Calculated properties

Q: What does r2SCAN+rVV10 give for a (10-1)-oriented LiSiF5 surface in C2/c?
A: The surface formation energy is 0.5 J m-2.

Q: What does PBEsol give for V2IrB2 in Pnnm?
A: The bulk modulus B is 300 GPa.

Q: What does rev-vdW-DF2 give for LaHBr2 in P63/mmc?
A: The volumetric mass density is 4.93 g/cc and the E_compound − E_competing phases is -42 meV/atom.

Task: estimate the PBEsol result for Zr6CoGa2 in P-62m (compare: mixture).
Answer: PBEsol equilibrium volume 19.14 Å^3/atom, E_f (PBEsol) -0.443 eV per atom and maximum local magnetic moment (PBEsol) 0.00 μ_B

Q: What does r2SCAN give for LiNb2S4 in P-3m1?
A: The bulk modulus B is 51 GPa.

Q: What does HSE06 give for Pd8TcSe15 in P1?
A: The theoretical E_gap is 0.2 eV.

Q: What does HSE06 give for CuInSnSe4 in I-4?
A: The theoretical direct gap E_g^dir is 1.26 eV and the theoretical band gap including spin-orbit coupling is 1.16 eV.
Measurements on CuInSnSe4 (tetragonal) find a band gap of 0.71 eV.

Task: estimate the r2SCAN result for MgRhSn4 in I4/mcm.
Answer: formation energy -0.2 eV per atom